Calculations on Ti3Ru [#71] with DFT-r2SCAN (remark: metallic, and in good metals electrons carry most of the heat) yield an electronic thermal conductivity by Wiedemann Franz at 300 K of 17 W/(m K), a bulk over shear modulus of 1.92, a longitudinal sound speed of 6.38 km/s, a transverse sound speed of 3.54 km/s, a mean sound speed of 3.94 km/s, a Debye temperature of 469 K and a minimum lattice thermal conductivity of 1.2 W/(m K).

With DFT-r2SCAN, we obtain for MnNi3Cu4 [C2/m] a plasma frequency of 3.94 eV, a rms Fermi velocity of 3.61 ×10⁵ m/s, a resistivity times mean free path of 12.5 ×10⁻¹⁶ Ω m², a lowest plasma frequency of 3.35 eV, a highest plasma frequency of 4.52 eV and a resistivity times mean free path along best axis of 10.1 ×10⁻¹⁶ Ω m².

With DFT-r2SCAN, we obtain for YHf2Zn6 [#191] a wavelength (dip in reflectance) of 400 nm and a reflectance (dip in reflectance) of 36 %.

With DFT-HSE06, we obtain for CaIn2Si2O8 [#14] a calculated least direct gap of 4.65 eV and a calculated band gap with spin-orbit coupling of 4.64 eV.